Computed values

Calculations on Tl2HgTe4 in I-42d, No. 122 with r²SCAN+rVV10 yield a volume of 35 Å³/atom. Calculations on hexagonal Li3Sb with DFT-PBE yield a density of 3.00 g/cm³, an energy above competing phases of -73 meV/atom and a cohesive energy of 2.52 eV/atom. Experiment gives it a density of 2.98 g/cm³ (α, from unit cell). Calculations on FeTiTaO6 in P42nm with DFT-PBE yield a density of 6.30 g/cm³, an energy above competing phases of 53 meV/atom and a cohesive energy of 6.54 eV/atom. With DFT-PBE, we obtain for Tb2O2Se in P-3m1, No. 164 a density of 7.99 g/cm³ and an energy above competing phases of -87 meV/atom. Calculations on perovskite MnVO3 in Pnma, No. 62 with DFT-r2SCAN yield a density of 5.21 g/cm³, an energy above competing phases of 51 meV/atom, a cohesive energy of 5.64 eV/atom and a states at Fermi level of 0.26 per eV per atom. Calculations on Li2Ca6Fe2N5 in C2/m, No. 12 with DFT-r2SCAN yield a volume of 17 Å³/atom. With DD-r²SCANH with spin-orbit coupling, we obtain for Cs2NiO4 in Pnma, No. 62 an excess of the least direct gap over the band gap by DD-r2SCANH of 0.03 eV. With DFT-r2SCAN, we obtain for LiScGe in P63mc a magnetic moment of 0.0 μB/atom.